Compound & Space group & Case & Theory & Formation energy E$_f$ [eV] \\
\hline
Sc$_4$GeSe$_3$ & I4/mmm & neutral Sc vacancy (VSc), Sc-rich growth conditions & r²SCAN+rVV10 & 1.55 \\